First-principles data

TiHfCN (No. 160) by BLYP → mean density of states in a window of roughly ±0.4 eV centred on E_F 0.309 states/eV per atom
NbMoSe4 (No. 187), neutral Se on the Nb site (Se_Nb), supercell size: 24 atoms by GFN1-xTB (tight binding) → mean density of states in a window of roughly ±0.4 eV centred on E_F 0.459 states/eV per atom
CuSe2 (Pnnm), S substituting for Se, 25% S by r2SCAN meta-GGA → mean density of states in a window of roughly ±0.4 eV centred on E_F 0.453 states/eV per atom
ordered Si0.5Ge0.25Sn0.25 (No. 160), C incorporated on the Ge sublattice (C_Ge), 1 in every 7 substituted by GGA-PBE → mean density of states in a window of roughly ±0.4 eV centred on E_F 0.069 states/eV per atom
PbGe3 (No. 186), Ga incorporated on the Pb sublattice (Ga_Pb), 1 in every 8 substituted by GGA-PBE (remark: doubtful) → mean density of states in a window of roughly ±0.4 eV centred on E_F 0.139 states/eV per atom
Ti4HfRuC2N4 (No. 5) by r2SCAN meta-GGA (remark: doubtful) → mean density of states in a window of roughly ±0.4 eV centred on E_F 0.511 states/eV per atom
orthorhombic platinum silicide, neutral native Si interstitial (Si_i), supercell size: 32 atoms by r2SCAN meta-GGA → mean density of states in a window of roughly ±0.4 eV centred on E_F 0.296 states/eV per atom
TiTa2Al9 (No. 69) by GGA-PBEsol → mean density of states in a window of roughly ±0.4 eV centred on E_F 0.269 states/eV per atom